Computed values

According to DFT-r2SCAN, a dilute substitutional O impurity at the B site in CrB-type nickel monoboride (remark: with a chemical potential of 0.0 eV for the replaced atom) has an enthalpy of solution from the pure element of 0.46 eV. According to DFT-r2SCAN, a dilute Mn impurity in dinickel phosphide (P6̄2m) (remark: it replaces Ni; with a chemical potential of -0.44 eV for the replaced atom) has an enthalpy of solution from the pure element of -0.89 eV. According to DFT-r2SCAN, a dilute Ni solute in Zr4Fe2N (Fd-3m) (remark: it replaces Fe; with a chemical potential of -0.3 eV for the replaced atom) has an enthalpy of solution from the pure element of -1.18 eV. At the DFT-r2SCAN level, a dilute Rh solute in Sc4GeS2 (Cmcm) (remark: it replaces Ge; with a chemical potential of -2.45 eV for the replaced atom) shows an enthalpy of solution from the pure element of -1.86 eV. At the DFT-r2SCAN level, a dilute Ga solute in Ni2Si (Pnma) (remark: it replaces Si; with a chemical potential of -1.27 eV for the replaced atom) shows an enthalpy of solution from the pure element of -0.80 eV. According to DFT-r2SCAN, a dilute Sb solute in Co2AlSi2 (P-3m1) (remark: it replaces Si; with a chemical potential of -0.2 eV for the replaced atom) has an enthalpy of solution from the pure element of 1.55 eV. At the DFT-r2SCAN level, a dilute P impurity in Ge₂LaRh₂ (I4/mmm) (remark: it replaces Ge; with a chemical potential of -1.11 eV for the replaced atom) shows an enthalpy of solution from the pure element of -1.66 eV. At the DFT-r2SCAN level, a dilute Mn impurity in Nb₃S₆V (P6₃22) (remark: it replaces V; with a chemical potential of -2.85 eV for the replaced atom) shows an enthalpy of solution from the pure element of -2.04 eV. At the DFT-r2SCAN level, a dilute Si solute in NbRuP (Pnma) (remark: it replaces P; with a chemical potential of -2.17 eV for the replaced atom) shows an enthalpy of solution from the pure element of -1.77 eV. According to DFT-r2SCAN, a dilute Ti impurity in β-tungsten (remark: it replaces W) has an enthalpy of solution from the pure element of -0.35 eV and a solute-induced volume change of -0.3 Å³ per solute atom. According to DFT-r2SCAN, a dilute Al impurity in Ba₂Nb₅O₉ (P4/mmm) (remark: it replaces Nb; with a chemical potential of -0.64 eV for the replaced atom) has an enthalpy of solution from the pure element of -1.00 eV. At the DFT-r2SCAN level, a dilute Cu impurity in AuSc (Pm3̄m) (remark: it replaces Au; with a chemical potential of -1.28 eV for the replaced atom) shows an enthalpy of solution from the pure element of -0.17 eV. According to r2SCAN+rVV10, a dilute Al impurity in As₃Ba (C2/m) (remark: it replaces As; with a chemical potential of -0.2 eV for the replaced atom) has an enthalpy of solution from the pure element of 0.18 eV. According to DFT-r2SCAN, a dilute Ta solute in SrRuO3 (Pnma) (remark: it replaces Ru; with a chemical potential of -1.27 eV for the replaced atom) has an enthalpy of solution from the pure element of -8.41 eV. At the DFT-r2SCAN level, a dilute Cu impurity in Al₃Hf₅N (P6₃/mcm) (remark: it replaces Al; with a chemical potential of -0.67 eV for the replaced atom) shows an enthalpy of solution from the pure element of 0.26 eV. At the DFT-r2SCAN level, a dilute Sr impurity in CGaNb₃ (Cmcm) (remark: it replaces Nb; with a chemical potential of -0.49 eV for the replaced atom) shows an enthalpy of solution from the pure element of 3.62 eV. According to DFT-r2SCAN, a dilute P solute in SrNiGe3 (I4mm) (remark: it replaces Ge; with a chemical potential of -0.12 eV for the replaced atom) has an enthalpy of solution from the pure element of -0.53 eV. At the DFT-r2SCAN level, a dilute substitutional Nb impurity at the Ta site in δ-tantalum mononitride (Fm3̄m) (remark: with a chemical potential of -0.6 eV for the replaced atom) shows an enthalpy of solution from the pure element of -1.08 eV. At the DFT-r2SCAN level, a dilute Ca impurity in pentatitanium trisilicide (P6₃/mcm) (remark: it replaces Ti; with a chemical potential of -0.71 eV for the replaced atom) shows an enthalpy of solution from the pure element of 1.35 eV. At the DFT-r2SCAN level, a dilute Mn impurity in P₄Rh₆Sc (P6̄) (remark: it replaces Rh; with a chemical potential of -0.95 eV for the replaced atom) shows an enthalpy of solution from the pure element of -0.62 eV. At the DFT-r2SCAN level, a dilute Si impurity in hexagonal hafnium diboride (remark: it replaces B; with a chemical potential of -1.6 eV for the replaced atom) shows an enthalpy of solution from the pure element of 1.21 eV. According to DFT-r2SCAN, a dilute W impurity in ordered Sn₀.₇₅Ge₀.₂₅ (P4̄m2) (remark: it replaces Sn; with a chemical potential of 0.0 eV for the replaced atom) has an enthalpy of solution from the pure element of 3.51 eV. According to r2SCAN+rVV10, a dilute W impurity in pyrite-type platinum dibismuthide (remark: it replaces Bi; with a chemical potential of -0.26 eV for the replaced atom) has an enthalpy of solution from the pure element of 2.96 eV. According to DFT-r2SCAN, a dilute Sb impurity in manganese metal (I4̄3m) (remark: it replaces Mn) has an enthalpy of solution from the pure element of -0.15 eV and a solute-induced volume change of 3.6 Å³ per solute atom. According to DFT-r2SCAN, a dilute Si impurity in CoRu (Pmma) (remark: it replaces Co; with a chemical potential of 0.0 eV for the replaced atom) has an enthalpy of solution from the pure element of -1.18 eV. According to DFT-r2SCAN, a dilute Au impurity in Ru₂Si (Pnma) (remark: it replaces Ru; with a chemical potential of 0.0 eV for the replaced atom) has an enthalpy of solution from the pure element of 1.01 eV. At the DFT-r2SCAN level, a dilute Si impurity in Hf₃NZn₃ (Fd3̄m) (remark: it replaces Zn; with a chemical potential of -0.34 eV for the replaced atom) shows an enthalpy of solution from the pure element of -0.66 eV. According to DFT-r2SCAN, a dilute Bi impurity in alpha-dicobalt silicide (remark: it replaces Si; with a chemical potential of -0.96 eV for the replaced atom) has an enthalpy of solution from the pure element of 3.41 eV. According to DFT-r2SCAN, a dilute Si impurity in B₃CNb₃ (Cmcm) (remark: it replaces B; with a chemical potential of -0.56 eV for the replaced atom) has an enthalpy of solution from the pure element of 0.91 eV. According to DFT-r2SCAN, a dilute Ge impurity in O₃OsPb (Fd3̄m) (remark: it replaces Os; with a chemical potential of 0.0 eV for the replaced atom) has an enthalpy of solution from the pure element of -1.86 eV. At the DFT-r2SCAN level, a dilute In impurity in LiSbYb (Pnma) (remark: it replaces Sb; with a chemical potential of -3.17 eV for the replaced atom) shows an enthalpy of solution from the pure element of -1.18 eV. According to DFT-r2SCAN, a dilute substitutional B impurity at the Ge site in platinum digermanide (Pnnm) (remark: with a chemical potential of 0.0 eV for the replaced atom) has an enthalpy of solution from the pure element of 1.84 eV.